Calculations on Eu$_{4}$IrCd [F-43m, #216] with PBE+U yield a formation energy of -0.29 eV atom⁻¹. Calculations on Ce4Se3O4 [Amm2] (on the lattice of La4Se3O4) with GGA-PBEsol yield a mean distance to the closest neighbouring atom of 2.468 angstrom and an average nearest-neighbor distance at the 4-coordinate Ce site of 2.375 angstrom.